When PbGeN6Br2 (space group Pm) is calculated with PBEsol (remark: doubtful: the cell and its end members may not have kept one structure), the alloy formation enthalpy from the P21/m parent compounds PbN<sub>3</sub>Br and GeN<sub>3</sub>Br is 13.51 meV/atom.